Calculated properties

| Compound | Symmetry | Method | Result | experiment |
|---|---|---|---|---|
| SrSi2 (strontium disilicide) | No. 212 | DFT (r2SCAN) | ρ 3.41 g/cm³; energy relative to competing phases -30 meV atom⁻¹; energy of cohesion 4.13 eV atom⁻¹; electronic DOS g(E_F) 0.10 per eV per atom | density 3.35 g/cm³ (cubic) |
| Mg16Cr7NbN24 | No. 6 | DFT (r2SCAN) | ρ 3.44 g/cm³; energy relative to competing phases 36 meV atom⁻¹; energy of cohesion 4.49 eV atom⁻¹ | - |
| HoFe6Ga6 | No. 71 | DFT (r2SCAN) | ρ 8.30 g/cm³; energy relative to competing phases -14 meV atom⁻¹; electronic DOS g(E_F) 0.40 per eV per atom | - |
| PuNi2Ga | No. 194 | r²SCAN+rVV10 | ρ 11.16 g/cm³; energy relative to competing phases 46 meV atom⁻¹; energy of cohesion 4.53 eV atom⁻¹; electronic DOS g(E_F) 1.00 per eV per atom | - |